First-principles data

rhombohedral Lu$_2$CoNi$_3$ [R$\bar{3}$m]
functional: r²SCAN
ρ: 11.08 g/cm³
average nearest-neighbor distance: 2.606 Å
a: 5.031 Å
c: 11.99 Å
average Co-site bond length (6 nearest neighbors): 2.471 Å

tetragonal HfPdNi$_2$Ge$_2$ [P4mm], +3% biaxial strain in the (001) plane
functional: PET-OMat-S (machine-learned potential)
volume: 15.3 Å³/atom

hexagonal Zn$_3$Si [P6$_3$/mmc]
functional: DFT-LDA
calculated E$_g$: 0.00 eV

orthorhombic MoNi$_2$ [Cmcm]
functional: GGA-PBEsol
electrical resistivity at 300 K: 15.8 micro-ohm cm